Simulation summary

Task: estimate the a collision-limit estimate on ωB97M(2)//PBE0-D3(BJ) result for the gas-phase reaction Ni(allyl)(hfac) → Ni(allyl) + hfac (hfac: hexafluoroacetylacetonato) (remark: not checked against measurements).
Answer: upper-bound log10 k(p→∞) at 200 °C, with k in s⁻¹ -37.7, upper-bound log10 k(p→∞) at 300 °C, with k in s⁻¹ -27.4 and upper-bound log10 k(p→∞) at 400 °C, with k in s⁻¹ -20.1

Q: What does RPBE give for the asymmetric 46.8° grain boundary (1 -12 8)/(14 -3 2) (Σ19) in CsCl-type NiAl (remark: not checked against measurements)?
A: The EGB is 1.15 J/m2.